InGaZnO$_4$ (amorphous, low density, 5.53 g/cm³), In atom (bonded to 6 O; 3.30 Å from the defect) at interstitial H (charge +1; as a hydroxyl; nearest metals In at 2.6 Å, In at 2.6 Å, Zn at 2.8 Å, Ga at 3.0 Å and Ga at 3.0 Å) | r2SCAN (remark: not checked against measurements; a learned potential made the glass; without the cell's charged background, about 0.2 eV higher per unit of positive charge; with the core hole its sign may differ) | ΔE$_B$(In 1s, initial state) with respect to the pristine-film In average: 0.49 eV | defect-induced initial-state shift in the In 1s binding energy of the same atom: 0.12 eV